Calculated properties

1. rock-salt ZnO, stress-free, space group Fm-3m, pseudocubic axes a ≤ b ≤ c: DFT (LDA) (remark: the same calculation in PBEsol on the r2SCAN+rVV10 structure missed its lab check) optical relative permittivity parallel to a 5.20, high-frequency dielectric constant along b 5.20, c-axis electronic dielectric constant 5.20
2. amorphous phase of In-Ga-Zn-O with 10:1:1 cation stoichiometry, O atom (neighbours Ga at 1.85 Å (which has 4 O), In at 2.04 Å (5 O), In at 2.22 Å (5 O); 2.87 Å from the defect) at an O vacancy (charge +2; the missing O was bonded to 3 In; nearest metals In at 2.3 Å, In at 2.5 Å, In at 3.0 Å, In at 3.2 Å and In at 3.5 Å): r2SCAN ΔSCF (remark: not checked against measurements; a learned potential made the glass; without the cell's charged background, about 0.2 eV higher per unit of positive charge) O 1s core-level binding energy shift relative to the O average in the defect-free film 0.64 eV
3. β-Si3N4(0001) with 6.0 OH and 6.0 NH per nm², carrying the product of Mo(CO)6 → Mo(CO)5* + CO, reaction Mo(CO)5* + H2 → Mo(CO)5(H2) (which leaves the surface), simulation cell cross-section 1.50 nm²: r2SCAN+rVV10 (remark: the saddle may be that of another motion; the slab has a lower form) Bader net atomic charge of the reacting O at the saddle point -1.47 e, Bader net atomic charge of the reacting Mo at the saddle point 1.39 e
4. clean RuAl(110), Cl atom (in ClSi; bonded to Si) of reacted SiCl2 (split into ClSi (on Al and Ru) and Cl (on Al and Ru)), coverage 1.00 × 10¹⁴ cm⁻²: RPBE ΔSCF on r2SCAN+rVV10 geometries (remark: not checked against measurements; other products may be lower) Cl 2p3/2 core-electron binding energy shift (ΔCEBE) relative to Cl bound to Si in an isolated SiCl2 molecule once the adsorbate-free substrate's work function is added -2.48 eV
5. gas-phase dissociation HfF4(py)⁺ (in loosely held pieces) → HfF4⁺ + pyridine, py: pyridine: ωB97M-V//ωB97X-D3(BJ) (remark: not checked against measurements) fragmentation energy at 0 K 5.14 eV
6. CHC on the Si-terminated (110) surface of Mo3Si: optB88-vdW//rev-vdW-DF2 (remark: the same calculation in rev-vdW-DF2 missed its lab check) reaction energy of formation from gaseous CH4 and gaseous H2 2.86 eV
7. gaseous ReBr4, name: rhenium tetrabromide: r2SCAN-D4//ωB97X-D3(BJ) (remark: not checked against measurements) vertical ionisation energy (VIE) 7.95 eV, adiabatic ionization energy 7.55 eV, vertical first electron affinity 2.41 eV, electron affinity E(optimized neutral) − E(optimized anion) 3.22 eV, vertical photodetachment energy of the anion 3.90 eV
8. alpha-quartz germania, interstitial H (H_{i}), chemical potentials referenced to the elemental phases: rev-vdW-DF2 with HSE06 band edges (remark: not checked against measurements) formation energy for E_F in the middle of the band gap -0.74 eV, stable charge state q at midgap E_F 1 e
9. reaction Zn(iPr-amd)(C2H5)* → Zn(C2H5)* + iPr-amd* on Cu(111), iPr-amd: N,N'-diisopropylacetamidinate: optB88-vdW//rev-vdW-DF2 (remark: the same calculation in rev-vdW-DF2 missed its lab check; the top lies below the separated reactants or products) activation energy (E_a) relative to the adsorbed reactant state -0.05 eV, energy of the activated complex relative to the reactant in the gas phase -1.73 eV
10. gaseous CoMe(CO)3, name: tricarbonyl(methyl)cobalt: B2GP-PLYP-D3(BJ)//ωB97X-D3(BJ) (remark: a ground state's spin is unsure) electronic energy of the triplet state with respect to the singlet state 1.19 eV
11. gaseous Co(OMe)2⁺, cation of: dimethoxocobalt: ωB97M-V//ωB97X-D3(BJ) ground state multiplicity M 5
12. Rh(211) bearing a Cp adlayer, cell cross-section 1.78 nm^2: rev-vdW-DF2 eΦ at an adsorbate coverage of 3.9 per nm² 3.94 eV, adsorbate Bader charge, averaged over the adlayer, at 3.9 adsorbates/nm² -0.23 e, eΦ at an adsorbate coverage of 4.5 per nm² 4.15 eV, adsorbate Bader charge, averaged over the adlayer, at 4.5 adsorbates/nm² -0.24 e
13. gas-phase reaction CH3N(CH3)CHO → CH3N(CH2)CHO + H: a collision-limit estimate on CCSD(T)//PBE0-D3(BJ) with Lindemann falloff (remark: not checked against measurements) upper bound on the rate constant as log10(k/s⁻¹), 300 °C, 100 Pa N2 -18.8
14. wurtzite ZnO containing 33.3 at.% magnesium relative to total cations, (0001) epitaxial film, +3% biaxial strain, alloy modeled by one Zn32Mg16O48 SQS: DFT (LDA) (remark: not checked against measurements) kt² 31.1 %
15. wurtzite aluminum nitride, Ge atom occupying an Al lattice site (Ge_{Al}), charge +1, atom: Al with 4 N at 1.87 to 1.92 Å, 3.1 Å from the defect: r2SCAN ΔSCF (remark: such values missed their lab check, which had only other elements) Al 2p core-level shift relative to the perfect crystal 0.57 eV, initial-state Al 2p binding-energy shift with respect to the pristine crystal 0.57 eV, core-hole screening component of the aluminum 2p XPS chemical shift vs. the defect-free crystal 0.00 eV
16. Mo(NH2)(HI)I3 on Mo/N-terminated β-Mo2N(001): rev-vdW-DF2 (remark: the program warned about an electronic state; some starts fell apart, so it may be short-lived) shortest Mo(adsorbate)–Mo(surface) bond length 2.83 angstrom, minimum bond length from adsorbed-species iodine to surface molybdenum 2.76 angstrom, minimum bond length from adsorbed-species nitrogen to surface molybdenum 2.13 angstrom, maximum Mo–I bond distance in the adsorbate 2.96 angstrom, intramolecular I–H bond length of the adsorbed species 1.65 angstrom, intramolecular Mo–N bond length of the adsorbed species 2.13 angstrom
17. gas-phase dissociative ionization e⁻ + Rh(EtCp)(CO) → Rh(CO)⁺ + EtCp + 2 e⁻: r2SCAN-D4//ωB97X-D3(BJ) (remark: not checked against measurements; a ground state's spin is unsure) thermochemical threshold at 0 K 11.01 eV
18. one H sitting in an O vacancy of amorphous Ga-Zn oxide having Ga:Zn = 1:2, E_F at the CBM, chemical potentials referenced to ½O2 and ½H2: hybrid DFT (HSE06) (remark: a learned potential made the glass; not checked against measurements; some of its traps are shallow in r2SCAN, and may ionise in a larger cell) σ(E_f) over sites, q = -1 0.45 eV
19. Si0.5Ge0.5(100), with OH on each dimer's Si and H on its Ge, on alternate sides of the row, reaction BuSH → SBu* + H* (by S-H scission, opening one of the surface's Si-Ge bonds; BuSH = butanethiol), in-plane cell area 1.22 nm², pressure of the gas 10 Pa: transition-state theory on rev-vdW-DF2//r2SCAN+rVV10 (remark: this method missed its lab check on sticking probabilities; one random arrangement of the alloy) k_B T² d ln k/dT for the reaction from the adsorbed state at 250 °C 1.12 eV, log10 of the first-order rate constant for reaction of the adsorbed species, in s⁻¹, at 250 °C 1.3, log10 of the rate constant of the reverse reaction in s⁻¹ at 250 °C 1.0, log10 of the forward turnover frequency in s⁻¹ at 250 °C, neglecting the reverse reaction -6.5
20. clean TiN(100), reaction MoOCl4 → MoOCl3* + Cl* at a full inhibitor layer of butylphosphonic acid (bound by BuPO3H2 → PC4H10O3* + ½ H2; 5.6 per nm²), in-plane cell area 1.78 nm², pressure of the gas 10 Pa: transition-state theory on optB88-vdW//r2SCAN+rVV10 (remark: not checked against measurements; a surface atom is drawn up, over an unknown barrier; each molecule is taken to wait as the bound ion; from a constrained structure, not a true saddle; its electronic state is in doubt; the adsorbed precursor is ionized, so this holds only at about one per cell; with estimated vibrations) k_B T² d ln k/dT for the reaction from the adsorbed state at 400 °C 6.21 eV, log10 of the first-order rate constant for reaction of the adsorbed species, in s⁻¹, at 400 °C -35.6
21. reaction Ru(dmbd)(CO)* → Ru(dmbd)* + CO* on Ru(10-11), dmbd: 2,3-dimethylbutadiene: optB88-vdW//rev-vdW-DF2 (remark: this method puts whole depositions too far uphill) reaction energy with each species adsorbed separately -0.02 eV
22. Ni(CH3)Cl adsorbed on Al/Ni-terminated NiAl(110): rev-vdW-DF2 net adsorbate charge (Bader partitioning of the electron density) -1.04 e, ΔΦ upon adsorption (1 adsorbate per 0.94 nm²) -0.21 eV, highest-frequency harmonic mode of the adsorbate 2959 1/cm
23. Si–Si oxidation in SiHF2–SiH3 (Si cluster model) by CH3COOOH(aq), with 3 extra water molecules treated explicitly, 1 mol L⁻¹ etchant, oxidation via a multistep mechanism: LC-ωPBE-D3(BJ)/SMD//B3LYP-D4 (remark: this method missed its lab check) Gibbs free energy barrier at 25 °C (largest rise from the reactants or any preceding minimum) 75.3 kJ/mol, log10 of the Eyring rate constant per bond (s⁻¹) at 25 °C and 1 M etchant -0.4
24. aqueous-phase Si–O bond scission by HF + H3O⁺ in the SiO2 model cluster Si(OSiH3)(OH)2-OSiH3, explicit solvation by 3 extra waters, 1 molar etchant in preassociated form, associative channel, distinct from the lowest channel identified: PBE0-D3(BJ)/SMD//B3LYP-D4 (remark: this method missed its lab check) Gibbs free energy barrier at 25 °C (largest rise from the reactants or any preceding minimum) 72.4 kJ/mol
25. O-covered Ir(111) (0.25 ML, fcc sites, 2×2), N atom (bonded to O, and to Ir of the surface) of intact adsorbed NO, coverage 0.98 × 10¹⁴ cm⁻²: r2SCAN ΔSCF on r2SCAN+rVV10 geometries (remark: not checked against measurements) ΔBE(N 1s) vs. N bonded to 3 H in gas-phase NH3, after adding the work function Φ of the adsorbate-free surface 1.01 eV, N 1s BE shift due to initial-state effects, relative to N with bonds to 3 H in NH3 vapor, with the adsorbate-free surface's WF added 7.05 eV, N 1s binding-energy shift due to final-state effects, relative to nitrogen bonded to 3 hydrogen atoms in gaseous NH3, after adding the work function of the surface without adsorbates -6.04 eV
26. a polycrystalline L12 Al3Sc interconnect line with a 1 nm nonconducting liner, trench twice as deep as wide, 295 K, diffuse walls, no grain boundaries: LAK + a Boltzmann-Landauer line model (remark: not checked against measurements; some of the line model's inputs missed their lab checks) R/L at 12 nm trench width 670 Ω/μm
27. cubic cobalt disilicide [Fm-3m], shear displacement of 1/2[1-10] across the (111) slip plane, interplanar spacing at the slip plane 1.52 Å, 3% tensile strain normal to the slip plane, work against the constant normal stress included: RPBE on r2SCAN geometries (remark: not checked against measurements) unstable stacking energy, atoms relaxed only perpendicular to the fault plane 1364 mJ/m²
28. bare α-Al2O3(0001), reaction Al* + CF3COOH(g) → Al(CF3COO)* + H* (on O) at a top Al atom (originally bonded to 3 O), 1.37 nm² cell: rev-vdW-DF2//r2SCAN+rVV10 (remark: not checked against measurements) ΔE_rxn for the ligand-uptake step -2.33 eV
29. *Mo(N(CH3)2)4 → *Mo(CH3NCH2)(N(CH3)2)3 + *H over Si/Mo(110) (Si precoverage 11.4 atoms/nm²), cell cross-section 1.75 nm^2: harmonic transition-state theory on RPBE//rev-vdW-DF2 (remark: may be too fast, as any rise to the separated fragments isn't counted) log10 of the probability of reaction per surface impingement from the gas at 300 °C -14.9
30. aqueous oxidation of the Si-Si bond of Si(SiH3)(PH2)(OH)-SiH3 (a cluster model of silicon with phosphorus) by peracetic acid, with 3 extra water molecules treated explicitly, 1 mol L⁻¹ etchant, oxidation via a multistep mechanism: ωB97M-V/C-PCM//B3LYP-D4 (remark: this method missed its lab check) Gibbs free energy barrier at 25 °C (largest rise from the reactants or any preceding minimum) 96.9 kJ/mol, log10 of the Eyring rate constant per bond (s⁻¹) at 25 °C and 1 M etchant -4.2
31. one Cd atom on defect-free freestanding single-layer 1H-TaS2, adatom at its adsorption site, supercell with 48 sheet atoms: rev-vdW-DF2 work function on the side with the atom 5.53 eV
32. freestanding (101)-oriented tetragonal ZrO2 (P42/nmc) thin film with a thickness of 5 cation layers, indexing cell 3.6 Å × 3.6 Å × 5.2 Å, H2O uptake of 3 per 45 Å² per side: r2SCAN+rVV10 (remark: this method missed its lab check) surface energy per unit area (mean of both faces, relative to the crystal and free H2O at 0 K) 0.05 J/m2, mean H2O uptake energy per molecule, relative to the adsorbate-free film (negative if downhill) -1.335 eV